Crystal, Space group, System, Method, Remark, Theoretical E_g (direct) [eV], measured
scheelite-type LuVO₄, I4₁/a, at 20 GPa, HSE12s, -, 4.827, LuVO4 (I41/amd) at ambient pressure: band gap = 3.8 eV (single crystal)
SrPtO₃, P6₃mc, on the lattice of SrNiO3, DFT-r2SCAN, -, 0.743, -
ScIn₂AlN₄, Cmmm, "-3% uniaxial strain along [001], other dimensions held", DFT-HSE06, -, 2.391, -
SrHfV₂O₈, P-3m1, -, r2SCAN0, -, 5.910, -
BeAgAuGeS₄, I-4, -, DFT-HSE06, -, 1.471, -
Ge₂Bi₂S₅, P-3m1, -, DD-r2SCANH, -, 1.010, -
Hg3HfTi2N6, C2/m, -, DFT-HSE06, doubtful: two programs disagree under PBEsol, 2.053, -
Li₂SiS₃, Cc, -, r2SCAN+D3(BJ)-ATM, -, 3.703, -